{"formula": "diamond cubic Si", "case": "Sn–vacancy pair, spin state with total moment 2 μB for defect charge 0 and 1 μB for defect charge -1", "xc": "DD-r2SCAN", "remark": "it has rearranged away from the named sites; the spin is unsure", "ΔQ in the one-dimensional configuration coordinate diagram (0/-1) [amu^½ Å]": 0.78, "largest single-atom relaxation between charge states 0 and -1 [Å]": 0.05}
{"formula": "antipolar orthorhombic (Pbca) ZrO2 with Sc on 6.25% of the cation sites and F on 3.12% of the anion sites", "case": "stress-free, one quasi-random Zr30Sc2O62F2 cell", "xc": "PBEsol", "remark": "not checked against measurements", "shortest axis of the pseudocubic unit cell [Å]": 5.020, "intermediate pseudocubic lattice parameter [Å]": 5.076, "largest pseudocubic lattice parameter [Å]": 5.244}
{"formula": "Al3Ti", "sg": "I4/mmm", "case": "Al vacancy, the 4d Al site, D022 structure", "xc": "RPBE + defect scattering theory", "remark": "not checked against measurements", "average residual resistivity per at.% over crystal directions, dilute limit [μΩ cm per at.%]": 19.3}
{"formula": "cluster of 5 rhodium atoms on a silanized, (101)-oriented α-cristobalite SiO2 substrate with 2.4 trimethylsilyloxy and 2.4 OH groups per square nanometre", "xc": "r2SCAN+rVV10", "remark": "this method missed its lab check; reactions weren't searched for, so a lower one may exist", "energy difference E(surface bonds broken) − E(lowest intact form) [eV]": -0.20}
{"formula": "hydrolysis of the Si–N bond in the silicon nitride cluster model Si(OH)2F-NHSiH3 by water in aqueous solution", "case": "+3 explicit H2O, pure H2O, associative", "xc": "DLPNO-CCSD(T)/CBS//B3LYP-D4 plus ωB97M-V/SMD solvation", "remark": "this method missed its lab check; ωB97M-V's Si-N barriers are far below those from measured etch rates", "ΔG‡ at 25 °C (maximum rise in G from the reactants or any prior minimum) [kJ/mol]": 69.9, "log10 of the Eyring rate constant per bond (s⁻¹) in pure water at 25 °C": 0.5}
{"formula": "CHOH adsorbed on the Al/Ni termination of NiAl(110)", "xc": "optB88-vdW//rev-vdW-DF2", "remark": "the same calculation in rev-vdW-DF2 missed its lab check", "formation energy relative to CH4(g), H2O(g) and H2(g) [eV]": 1.85}
{"formula": "gaseous Rh(EtCp)(CO)", "case": "name: carbonyl(ethylcyclopentadienyl)rhodium", "xc": "ωB97M-V without VV10//ωB97X-D3(BJ)", "remark": "not checked against measurements; a ground state's spin is unsure", "mean static electronic polarisability [Å³]": 18.8}
{"formula": "gaseous BO", "case": "name: boron monoxide", "xc": "ωB97M-V//ωB97X-D3(BJ)", "remark": "not checked against measurements", "ionization energy without geometry relaxation [eV]": 12.98, "adiabatic ionization energy [eV]": 12.97, "EA_vert [eV]": 2.61, "negative-ion vertical detachment energy [eV]": 2.70}